Calculated properties

At the r2SCAN meta-GGA level, Mo$_{2}$Nb$_{3}$W(010) in Cm (6.4 Å slab) shows a work function of 4.09 eV. At the HSE06 hybrid DFT level, the (10-10) surface of CoAuCu4Sn6 in P-3m1 (7.1 Å film) shows a work function of 4.20 eV. According to DFT-LDA, CHf$_{2}$Zn(10$\bar{1}$0) in P6$_{3}$/mmc (5.6 Å slab) has a work function of 3.43 eV. At the r2SCAN meta-GGA level, CoSc$_{4}$(101) in I4/m (5.9 Å slab) shows a work function of 3.24 eV.